Computed values

r2SCAN+rVV10 gives a single Au adatom on Mo(110) under 1.5% of biaxial tension a nearest-neighbor Mo distance at the saddle point of the minimum-barrier hop of 2.63 Å, a zTS − z_top(clean) for the lowest-barrier hop of 2.17 Å, a q_Bader at the saddle point of the easiest hop of -0.55 e and a magnitude of the Hirshfeld atomic spin population N↑ − N↓ of the adatom at the easiest hop's saddle point of 0.00 μB.